DFT results

| Formula | Space group | Method | Result |
|---|---|---|---|
| SrEu$_{2}$I$_{6}$ | P$\bar{3}$1m | r2SCAN+rVV10 | d$_{NN}$(Eu–I) 3.22 Å; d$_{NN}$(Sr–I) 3.28 Å |
| IrPSeS$_{3}$ | C2/m | r2SCAN+rVV10 | hole effective mass along b 0.62 mₑ; m* of holes at 8° from the a-axis 1.5 mₑ; hole effective mass at 8 degrees from the direction perpendicular to the ab plane 4.5 mₑ |
| LaMg4In15 | P4/mmm | DFT (r2SCAN) | shear elastic modulus 11.3 GPa; Young modulus 31.3 GPa; Poisson's coefficient ν 0.39; density 6.55 g/cc; bulk modulus B 47.0 GPa; universal anisotropy index A^U 0.27 |
| Li$_{3}$Y$_{2}$NpSe$_{6}$ | C2/m | r2SCAN shifted to the HSE06 gap | long-wavelength refractive index 2.46; ion-clamped dielectric constant 6.07; refractive index at 589 nm 2.77; Δn (long-wavelength limit) 0.193; optical birefringence at 589 nm 0.455; lowest photon energy with direct absorption coefficient α$_{dir}$ ≥ 1 μm⁻¹ 2.15 eV |
| PdAg$_{3}$ | I4/mmm | DFT (r2SCAN) | density of states at the Fermi level 0.26 per eV per atom |
| Li$_{3}$ScI$_{6}$ | C2 | r2SCAN+rVV10 | d$_{NN}$(Li–I) 2.89 Å; d$_{NN}$(Sc–I) 2.89 Å |
| C$_{12}$H$_{15}$ClN$_{2}$O$_{2}$S | P$\bar{1}$ | r2SCAN+rVV10 | occupation n_2p per N atom 3.7; occupied N 2p band center relative to the valence band maximum -5.25 eV; occupation n_3p per S atom 3.9; occupied S 3p band center relative to the valence band maximum -2.63 eV; occupation n_3p per Cl atom 5.1; occupied Cl 3p band center relative to the valence band maximum -2.93 eV |
| MgIn$_{6}$Bi | C2/m | DFT (r2SCAN) | single-crystal elastic constant C44 5.7 GPa; single-crystal elastic constant C55 8.7 GPa; single-crystal elastic constant C66 18.1 GPa; single-crystal elastic constant C15 1.7 GPa; single-crystal elastic constant C25 1.2 GPa; single-crystal elastic constant C35 2.7 GPa |
| Rb$_{3}$MnCl$_{5}$ | I4/mcm | r2SCAN+U+rVV10 | density of states effective mass for electrons 5.6 mₑ; effective conduction band density of states (300 K) 3.3e+20 per cm³; separation between the lowest conduction band and the next one of the same spin 0.02 eV; effective hole mass 15 mₑ; hole density-of-states effective mass 15 mₑ; effective density of states in the valence band at 300 K 1.4e+21 per cm³ |
| Sc3GaS6 | Cmc21 | DFT (r2SCAN) | electron band mass 1.10 mₑ |
| Na$_{3}$IrO$_{4}$ | Cmmm | hybrid DFT (HSE06) | largest magnitude of the magnetisation integrated over one Ir-centred atomic sphere 0.82 μB; largest magnitude of the magnetisation integrated over one O-centred atomic sphere 0.33 μB |
| Cu$_{2}$CdCl$_{4}$ | P$\bar{4}$2m | DFT (r2SCAN) | chlorine electric field gradient (V$_{zz}$) -8.69 ×10²¹ V/m²; asymmetry parameter of the electric field gradient at Cl 0.50; magnitude of C$_{Q}$(Cl) 17.2 MHz; highest zero-field quadrupole resonance frequency of the Cl nuclei 8.93 MHz |